DFT results

CrOF3 (P41, no. 76), neutral point defect Va_F (site 2 of 3), 40-atom supercell, referenced to the pure elements / r2SCAN meta-GGA / ΔEf 3.05 eV
In3Te2 (R-3m), (11-20) surface, 8.6 Å film / r2SCAN meta-GGA / density of states N(E) averaged over approximately EF ± 0.2 eV 0.364 states/eV per atom
GaAlSeS (P-3m1), neutral S vacancy, 32-atom cell, from the pure elements / rVV10 (remark: doubtful: the cell, or its vacuum, may be too small for this result) / ΔEf 3.07 eV
Zr4AuSnC2 (P-6m2, no. 187), neutral point defect C_i, 32-atom supercell, referenced to the pure elements / r2SCAN+SOC / ΔEf 0.94 eV
Sc3Ru2Ir (P-3m1, no. 164), (10-10) surface plane, t_film = 3.9 Å / HSE06 hybrid DFT / calculated band gap Eg 0.00 eV
Ag7Cu (P4/mmm, no. 123), neutral point defect Va_Ag (site 2 of 4), 32-site supercell / r2SCAN meta-GGA / density of states N(E) averaged over approximately EF ± 0.4 eV 0.269 states/eV per atom
Y2Ni4ZnGe3 (C222, no. 21), point defect Cu_Ni (site 2 of 3), sublattice concentration 1/12 / r2SCAN meta-GGA / density of states N(E) averaged over approximately EF ± 0.4 eV 0.596 states/eV per atom
Pb2ZnO2Cl2 (C2/m, no. 12), 2D sheet, 1-layer slab / rev-vdW-DF2 / energy of cleavage 0.39 J m-2
Ca2AgCu4As3 (P-4m2, no. 115) / r2SCAN meta-GGA / lattice parameter a 4.125 angstrom / c lattice constant 10.40 angstrom / density 6.260 g/cm3 / mean NN distance 2.560 angstrom / average distance from Ag to its 4 nearest neighbors 2.530 angstrom
Hf2Ti3CN4 (I4mm, no. 107) / r2SCAN+SOC / calculated band gap Eg 0.00 eV
PtAu (P4/nmm, no. 129), (100) surface plane, t_film = 11.2 Å / DFT (PBEsol) / work function 5.22 eV
InMnVF6 (P312, no. 149), neutral point defect Mn_i, 27-site supercell / mBEEF / M_tot per cell 28 μ_B / highest spin moment of any atom 4.649 μ_B
Cu2GaAlTe4 (I-42m), Zn substituting for Cu, 1 in 8 / DFT (PBEsol) (remark: doubtful) / substitution energy E_sub -0.11 eV
Ga2AlAs3 (C2, no. 5), point defect Si_As (site 2 of 3), sublattice concentration 1/24 / r2SCAN meta-GGA / calculated widest gap in the density of states around EF 1.290 eV / calculated E_LUMO − E_HOMO 0.000 eV
InGaAl3Sb5 (P1, no. 1) / MS0 / calculated widest gap in the density of states around EF 0.957 eV / calculated E_LUMO − E_HOMO 0.957 eV
YNiAl3 (Pnma, no. 62), (001) surface plane, t_film = 15.8 Å / HSE06 hybrid DFT / calculated band gap Eg 0.00 eV
Hg2ZnS3 (Cmc21, no. 36), (010) surface plane, t_film = 7.0 Å / r2SCAN+D3(BJ)+SOC / E_vac − E_CBM 4.43 eV
Mg4Zn4S7Se (P3m1), Bi substituting for Zn (site 4 of 4), 1 in 12 / r2SCAN+D4 / calculated widest gap in the density of states around EF 1.479 eV / calculated E_LUMO − E_HOMO 0.888 eV
Ti4CuGa5 (P4/m), (110) surface, 8.8 Å film / HSE06 hybrid DFT (remark: doubtful: it includes the strain energy of another functional's geometry) / surface energy γ 2.20 J m-2
GaBiO4 (Cmmm, no. 65), point defect N_O (next to 1 Bi and 2 Ga), sublattice concentration 1/16 / B3PW91 / calculated widest gap in the density of states around EF 0.899 eV / calculated E_LUMO − E_HOMO 0.899 eV / M_tot per cell 1 μ_B / highest spin moment of any atom 0.655 μ_B
Hf4C3S (P63/mmc), neutral C vacancy (site 1 of 2), 48-atom cell / r2SCAN meta-GGA / density of states N(E) averaged over approximately EF ± 0.4 eV 0.271 states/eV per atom
VNi2Ga (P63/mmc, no. 194), neutral point defect Va_Ga, 32-atom supercell, referenced to the pure elements / HSE06 hybrid DFT (remark: doubtful: it includes the strain energy of another functional's geometry) / ΔEf 2.99 eV
CuPd5AuSn (Amm2, no. 38) / BLYP (remark: doubtful: it includes the strain energy of another functional's geometry) / ΔH_mix relative to Cu6AuSn (P-6m2) and Pd6AuSn (P-6m2) -52.35 meV atom⁻¹
rock-salt ScS, point defect In_Sc, sublattice concentration 1/27 / r2SCAN meta-GGA / substitution energy E_sub 3.90 eV